Simulation summary

According to PBEsol, BaYMn2O6 (P4/mmm) (remark: without LO-TO splitting) has a top optical phonon of 658 cm-1.